{"compound": "GaAl3O6", "space_group": "R-3", "system": "neutral Ga vacancy, Ga-rich", "method": "DFT (r2SCAN)", "formation energy E_f [eV]": 9.87}
{"compound": "Zr5AgSn3", "space_group": "P63/mcm", "system": "(10-10)-oriented surface, Sn-terminated, with Zr beneath", "method": "DFT (r2SCAN)", "direction-averaged surface stress (tensile positive) [N/m]": 2.8}
{"compound": "In6WO12", "space_group": "R-3", "system": "N on O's site, site 18f at 0.02 0.18 0.88", "method": "r2SCAN with HSE06 band edges", "number of unpaired electrons per defect of charge +3": 2, "number of unpaired electrons per defect of charge +2": 1, "number of unpaired electrons per defect of charge +1": 0.00, "number of unpaired electrons per defect of charge -1": 0.00}
{"compound": "diamond cubic Si", "space_group": "Fd-3m", "system": "Al on Si's site next to interstitial Ni", "method": "hybrid DFT (HSE06)", "E_b (Al_Si^- + Ni_i^0 + h⁺ -> (Al_Si-Ni_i)^0, positive = bound) [eV]": 0.78, "E_b (Al_Si^- + Ni_i^0 -> (Al_Si-Ni_i)^-, positive = bound) [eV]": 0.10}
{"compound": "quartz (SiO2)", "space_group": "P3221", "system": "C–N complex (CO–NO)", "method": "PBE0", "(0/+) charge transition level above the VBM [eV]": 3.86}
{"compound": "Li4Ca(BO3)2", "space_group": "Pnnm", "system": "La replacing Ca (LaCa), in the growth regime where the defect forms most readily", "method": "r2SCAN with HSE06 band edges", "remark": "further charges may be stable", "defect formation energy ΔH_D,q (q = +1, E_F = E_V) [eV]": -3.79, "defect formation energy ΔH_D,q (q = 0, E_F = E_V) [eV]": 1.96, "defect formation energy ΔH_D,q (q = -1, E_F = E_V) [eV]": 7.67}
{"compound": "La3In4Ge", "space_group": "I4/mcm", "system": "(101) surface, ending in Ge over In and, on the other side, ending in In over LaIn", "method": "DFT (r2SCAN)", "γ_avg [J m⁻²]": 0.88, "average isotropic surface stress (positive = tensile) [N/m]": 0.0}
{"compound": "ε-Fe2N-type W2C", "system": "dilute Ta replacing W (TaW)", "method": "DFT (r2SCAN)", "remark": "with a chemical potential of 0.0 eV for the replaced atom", "solution energy E_sol (elemental solute reference) [eV]": -1.17}
{"compound": "GeP2", "space_group": "Pbam", "system": "C replacing P (CP), 4h site at (0.05, 0.9, 0.5)", "method": "r2SCAN+rVV10 with HSE06 band edges", "ZPL (e⁻ capture at q = 0) [eV]": 0.91, "structural relaxation energy after a defect of charge 0 captures an electron [eV]": 0.28, "average phonon energy for electron capture in charge state 0 [meV]": 31, "Huang–Rhys factor (lower bound) for electron capture in the 0 charge state": 8.9, "classical barrier for nonradiative electron capture in the 0 charge state [eV]": 0.36, "peak emission energy E_em for electron capture at charge 0 (if radiative) [eV]": 0.63}
{"compound": "Zn2SnSiP4", "space_group": "I-4", "system": "V on Sn's site, in the growth that favours it most", "method": "r2SCAN with HSE06 band edges", "formation energy ΔE_f with the Fermi level at the center of the bandgap [eV]": 1.24}
{"compound": "Zr8ON2", "space_group": "C2/m", "system": "(001)-oriented surface, Zr4N-terminated, with Zr4N beneath", "method": "DFT (r2SCAN)", "E_vac − E_F [eV]": 4.02}
{"compound": "Pb0.491Ca0.509S", "space_group": "Fm-3m", "system": "randomly mixed alloy", "method": "r2SCAN+rVV10", "average first-neighbour Pb–S interatomic distance [Å]": 2.96, "average first-neighbour Ca–S interatomic distance [Å]": 2.87}
{"compound": "Sc6As2S", "space_group": "C2/m", "system": "(001)-oriented surface, Sc-terminated, with S beneath", "method": "DFT (r2SCAN)", "E_vac − E_F [eV]": 2.97}
{"compound": "K3AuSn4", "space_group": "Pmmn", "system": "(100)-oriented surface, Sn-terminated, with K3AuSn2 beneath, from the bulk band edges", "method": "hybrid DFT (HSE06)", "EA [eV]": 3.08}
{"compound": "(Ga0.625Sc0.375)2O3", "space_group": "C2/m", "system": "randomly mixed alloy", "method": "DFT (r2SCAN)", "mean atomic volume [A^3/atom]": 11.1}
{"compound": "Cs6K3AlSb4", "space_group": "P63/mmc", "system": "(0001)-oriented surface, terminated by a half-occupied layer of Cs, with Sb beneath, from the bulk band edges", "method": "r2SCAN+rVV10", "valence band maximum below the vacuum level [eV]": 2.32}
{"compound": "CdZn2S3", "space_group": "Cc", "system": "Cd monovacancy (VCd), in the growth regime where the defect forms most readily", "method": "r2SCAN with HSE06 band edges", "defect formation energy ΔH_D,q (q = +4, E_F = E_V) [eV]": 1.71, "defect formation energy ΔH_D,q (q = +2, E_F = E_V) [eV]": 1.55, "defect formation energy ΔH_D,q (q = +1, E_F = E_V) [eV]": 2.85, "defect formation energy ΔH_D,q (q = 0, E_F = E_V) [eV]": 2.63, "defect formation energy ΔH_D,q (q = -1, E_F = E_V) [eV]": 3.22, "defect formation energy ΔH_D,q (q = -2, E_F = E_V) [eV]": 4.48}
{"compound": "Sc2Fe3Si", "space_group": "P63/mmc", "system": "(0001)-oriented surface, Si-terminated, with Sc beneath and, on the other side, Sc-terminated, with 3 Fe beneath", "method": "DFT (r2SCAN)", "γ_avg [J m⁻²]": 2.17, "average isotropic surface stress (positive = tensile) [N/m]": 2.4}
{"compound": "Ag3VSe3S", "space_group": "R3m", "system": "Fe replacing vanadium (Fe_V)", "method": "r2SCAN+rVV10 with HSE06 band edges", "acceptor ionization energy (-/0) [eV]": 0.47, "(-/0) charge transition level below the CBM [eV]": 1.08, "(2-/-) charge transition level above the VBM [eV]": 1.11, "(2-/-) charge transition level below the CBM [eV]": 0.44}
{"compound": "Ti3WB4", "space_group": "Pm", "system": "(001)-oriented surface, Ti-terminated, with B, B and W beneath", "method": "DFT (r2SCAN)", "E_vac − E_F [eV]": 2.52}
{"compound": "ScAgGe", "space_group": "P-62m", "system": "(0001)-oriented surface, Ag3Ge2-terminated, with Sc3Ge beneath", "method": "DFT (r2SCAN)", "E_vac − E_F [eV]": 4.72}
{"compound": "PbSb2Te4", "space_group": "R-3m", "system": "(10-110)-oriented surface, Te-terminated, with Sb beneath", "method": "r2SCAN+rVV10", "specific surface energy [J m⁻²]": 0.34}
{"compound": "ZrO2", "space_group": "Pca21", "system": "interstitial Co (Co_i), in the growth regime where the defect forms most readily", "method": "r2SCAN with HSE06 band edges", "remark": "further charges may be stable", "defect formation energy ΔH_D,q (q = +4, E_F = E_V) [eV]": -5.20, "defect formation energy ΔH_D,q (q = +3, E_F = E_V) [eV]": -4.66, "defect formation energy ΔH_D,q (q = +2, E_F = E_V) [eV]": -2.71, "defect formation energy ΔH_D,q (q = +1, E_F = E_V) [eV]": -0.13, "defect formation energy ΔH_D,q (q = 0, E_F = E_V) [eV]": 3.69, "defect formation energy ΔH_D,q (q = -1, E_F = E_V) [eV]": 8.35}
{"compound": "RbSb2", "space_group": "C2/m", "system": "(001)-oriented surface, Sb-terminated, with Rb beneath, from the bulk band edges", "method": "r2SCAN+rVV10", "EA [eV]": 2.82}